| Crystal | Case | Method | net magnetization [μB/atom] |
|---|---|---|---|
| Sn2V | slab model of the (0001) surface, about 7 Å thick, with Pb for the outermost Sn | LDA | 0.75 |